First-principles data

Task: estimate the r²SCAN result for Ga3AlO6 in Cm.
Answer: shear modulus 87 GPa and Young's modulus 226 GPa

Q: What does r²SCAN give for LaInTi2Sb2O12 in P2/c?
A: The net moment is 0.00 μB/atom.

Q: What does r²SCAN give for Pd3Ir5Mn4 in P4mm, tetragonal?
A: The volume is 14.3 Å³/atom.

Task: estimate the r²SCAN result for BiBO3 in P2_1/c, monoclinic.
Answer: bulk modulus 62 GPa

Task: estimate the r²SCAN result for a (010)-oriented GaInN2 surface in Pmc2_1, orthorhombic.
Answer: surface energy 1.64 J/m2

Q: What does r2SCAN+U give for ZnCu2O4 in I4_1/amd, tetragonal?
A: The calculated band gap is 0.89 eV.

Q: What does the study of a defect in HSE06 (on r2SCAN's structures) give for a F_O center in WHoO4Cl in C2/m, monoclinic (remark: 4f levels left out)?
A: The dopant donor level below the conduction-band bottom, by HSE06 is 1.35 eV, the defect's acceptor level by HSE06, above the valence-band top is 3.95 eV and the defect's deepest level by HSE06, from the nearer band edge is 1.35 eV.

Task: estimate the RPBE result for the (010) surface of Ta4AlSiB4 in P2/c (slab: large).
Answer: adsorption energy of CO by RPBE -0.73 eV

Task: estimate the r2SCAN+U result for Ni15GdBa15LiO32 in P1, triclinic.
Answer: energy of formation -2.05 eV/atom

Task: estimate the r2SCAN+rVV10 result for TlNb8Hf4Si12Sb8Te4 in Cm, monoclinic.
Answer: density 7.63 g/cm³, cohesive energy 5.26 eV/atom and states at Fermi level 0.24 per eV per atom

Q: What does r2SCAN+rVV10 give for NiIrGa3 in P3m1?
A: The volume is 14.7 Å³/atom.

Task: estimate the HSE result for Nb4Ni5O15 in P-3, trigonal.
Answer: calculated band gap 3.98 eV

Q: What does learned potential, on a structure that it relaxed and DFT didn't give for a (210)-oriented CuTiSi surface in Pnma, orthorhombic (slab: large)?
A: The adsorption energy of H2O by a learned potential, on a structure that it relaxed and DFT didn't is -0.98 eV, the adsorption energy of NH3 by a learned potential, on a structure that it relaxed and DFT didn't is -1.32 eV and the adsorption energy of H2O less that of NH3 by a learned potential, on a structure that it relaxed and DFT didn't is 0.34 eV.

Task: estimate the r2SCAN+D4 result for Mo3AlSi2ON8H3 in Cm, monoclinic.
Answer: volume 9.5 Å³/atom

Task: estimate the r²SCAN result for Pd6B in R-3.
Answer: bulk modulus 172 GPa

Q: What does r²SCAN give for GaIr4B3 in Pmmm, orthorhombic?
A: The net moment is 0.00 μB/atom.